Computed values

| Formula | System | Functional | Remark | O 1s binding energy shift in the initial-state approximation, relative to the O mean in the pristine film [eV] | Initial-state O 1s core-level binding energy shift relative to the same atom in the defect-free structure [eV] |
|---|---|---|---|---|---|
| amorphous InGaZnO4 quenched at 270 K/ps | O atom (bonded to 1 In, 1 Ga and 1 Zn; 3.72 Å from the defect) at interstitial H (charge -1; as a hydroxyl; nearest metals Zn at 2.4 Å, Zn at 2.5 Å, In at 2.7 Å, In at 2.8 Å and Ga at 3.2 Å) | r²SCAN | not checked against measurements; a learned potential made the glass; metals trap two of the electrons, and in HSE06 such forms are almost never as stable as charge +1; without the cell's charged background, about 0.2 eV higher per unit of positive charge; with the core hole its sign may differ | 0.06 | 0.12 |